DFT results

Q: What does HSE06 + Boltzmann transport with a constant mean free path give for Ba5Ga5Pb [P-6m2] (r2SCAN structure) (remark: not checked against measurements)?
A: The transverse orbital magnetoresistance Δρ/ρ (averaged over three axes, with field times mean free path at 100 T nm) is 1.6 %, the transverse orbital magnetoresistance Δρ/ρ (averaged over three axes, with field times mean free path at 1000 T nm) is 43 %, the longitudinal orbital magnetoresistance Δρ/ρ (averaged over three axes, with field times mean free path at 100 T nm) is 0.58 % and the longitudinal orbital magnetoresistance Δρ/ρ (averaged over three axes, with field times mean free path at 1000 T nm) is 9.6 %.

Q: What does rev-vdW-DF2 give for SiBrCl₂ adsorbed on tetragonal MoSi₂(110) with mixed Mo/Si termination?
A: The net Bader charge on the adsorbate is -0.63 e, the work function change on adsorption (one adsorbate per 1.25 nm²) is 0.49 eV and the highest harmonic wavenumber of the adsorbate is 511 cm-1.

Q: What does r2SCAN give for a substitutional nitrogen impurity (N_O) in amorphous In-Ga-Zn-O of composition In:Ga:Zn = 3:2:1 (charge 0, with N bonded to Ga at 1.90 Å, Zn at 1.98 Å, In at 2.12 Å, Zn at 2.16 Å) (remark: a learned potential made the glass)?
A: The Bader charge of that N is -1.22 e.

Task: estimate the HSE06-D3//r2SCAN+rVV10 result for C₂H₆ on the 2×1 reconstructed Si(100) surface terminated by one H per dimer atom (molecularly adsorbed at 0.85 per nm²) (remark: not checked against measurements).
Answer: adsorption energy (negative if bound) -0.23 eV

Task: estimate the HSE06 result for Cu on Si's site in α-quartz SiO2 [P3221] (charge -2, spin 1/2, about C2 symmetry, nucleus: Cu with 4 O at 1.87 to 1.93 Å, part of the defect and with the most spin) (remark: transition-metal guests' couplings missed their lab check; much of the isotropic part may be the PAW potential's error; the orbital term is left out, and may be large).
Answer: isotropic ⁶³Cu hyperfine coupling a -213 MHz

Task: estimate the PBEsol result for GeO₂ in its rutile form (stress-free, space group P42/mnm, the ideal rutile cell's axes a ≤ b, single domain at 0 K and fixed strain) (remark: the same calculation in r2SCAN+rVV10 missed its lab check).
Answer: static permittivity along a 15.8, static permittivity along b 15.8 and static permittivity along c 11.1

Task: estimate the r2SCAN+rVV10 result for the reaction Ru(cymene)(chd) → C16H21Ru* + H* (by C-H scission; Ru(cymene)(chd) = (1,3-cyclohexadiene)(p-cymene)ruthenium) at a full inhibitor layer of (dimethylamino)trimethylsilane (bound by SiMe3(NMe2) → SiC5H14N* + ½ H2; 1.9 per nm²) on clean Ru(0001) (in-plane cell area 1.57 nm²) (remark: the inhibitors move aside, over an unknown barrier).
Answer: reacting C-H distance at the transition state 1.64 Å, reacting H-Ru distance at the transition state 1.70 Å and reacting C-Ru distance at the transition state 2.20 Å

Task: estimate the r2SCAN+rVV10 result for a surface Cu atom (bonded to H and 9 Cu; level with the adsorbate-free surface's top heavy atom; one of 3 alike) beside adsorbed atomic H on clean Cu(111) (at a coverage of 1.14/nm²).
Answer: bond length Cu-H 1.72 Å, shortest bond length Cu-Cu 2.51 Å and longest bond length Cu-Cu 2.55 Å